First-principles data

[mBEEF] ordered ScNiGe₀.₅Si₀.₅ (P6̄m2, No. 187), cell parameters taken from Nd₂Ni₂GeSi: electronic density of states near the Fermi level (within about 0.2 eV) = 0.959 states/eV per atom
[r2SCAN] AgCu₂Sn (P4mm, No. 99): electronic density of states near the Fermi level (within about 0.2 eV) = 0.261 states/eV per atom, Fermi-surface average of v_F = 9.558 10⁵ m/s
[LDA] BaGa (Imma, No. 74): electronic density of states near the Fermi level (within about 0.2 eV) = 0.665 states/eV per atom, Fermi-surface average of v_F = 4.092 10⁵ m/s
[HSE06] LaB₂C₂ (I4/mcm, No. 140): electronic density of states near the Fermi level (within about 0.2 eV) = 0.130 states/eV per atom
[rev-vdW-DF2] CaScPt₂Al (I4̄m2, No. 119): electronic density of states near the Fermi level (within about 0.2 eV) = 0.545 states/eV per atom
[PBEsol] TaCrC (P3m1, No. 156), (112̄0) plane strained biaxially by +1.5%, remaining dimensions unchanged: electronic density of states near the Fermi level (within about 0.2 eV) = 0.451 states/eV per atom, Fermi-surface average of v_F = 3.831 10⁵ m/s, strain energy = 9.965 meV atom⁻¹, half-trace of the in-plane stress tensor (compression negative) = 8.787 GPa
[LAK] ZrCoNiSi2 (I-4m2), +2% uniaxial strain along [001], other dimensions held: electronic density of states near the Fermi level (within about 0.2 eV) = 0.364 states/eV per atom, spin polarisation in the vicinity of the Fermi level = 7.72 %, largest single-site spin moment (m_max) = 1.215 μB
[HSE06] Nb₂VMo (Fm3̄m, No. 225): electronic density of states near the Fermi level (within about 0.2 eV) = 1.056 states/eV per atom, Fermi-surface average of v_F = 5.737 10⁵ m/s, C11 = 262.2 GPa, C12 = 180.9 GPa, C44 = -39.35 GPa
[OFR2] Ni₇Hg (Fm3̄m, No. 225): electronic density of states near the Fermi level (within about 0.2 eV) = 1.292 states/eV per atom, spin polarisation in the vicinity of the Fermi level = -72.51 %, largest single-site spin moment (m_max) = 0.621 μB
[PBEsol] TiCr₃ (Immm, No. 71): electronic density of states near the Fermi level (within about 0.2 eV) = 0.840 states/eV per atom, Fermi-surface average of v_F = 3.562 10⁵ m/s
[BEEF-vdW] SrCa₃Rh (Pm3̄m, No. 221): electronic density of states near the Fermi level (within about 0.2 eV) = 0.888 states/eV per atom, G_VRH = 14.73 GPa, Hill Young's modulus E_H = 36.92 GPa, C11 = 50.29 GPa, C12 = 12.24 GPa, C44 = 12.40 GPa
[LDA] TiNb₆Ga (Amm2, No. 38): electronic density of states near the Fermi level (within about 0.2 eV) = 1.111 states/eV per atom
[LDA (VWN)] Ta3Cu (P4/mmm): electronic density of states near the Fermi level (within about 0.2 eV) = 0.972 states/eV per atom, Fermi-surface average of v_F = 3.476 10⁵ m/s
[r2SCAN+SOC] HfCu₃S₄ (I4̄2m, No. 121): electronic density of states near the Fermi level (within about 0.2 eV) = 1.039 states/eV per atom
[r2SCAN+D3(BJ)-ATM+SOC] ZrTe2 (R-3m), at 3 GPa: electronic density of states near the Fermi level (within about 0.2 eV) = 0.263 states/eV per atom, Fermi-surface average of v_F = 5.337 10⁵ m/s
[rev-vdW-DF2] TiMo2Al (Ama2): electronic density of states near the Fermi level (within about 0.2 eV) = 1.071 states/eV per atom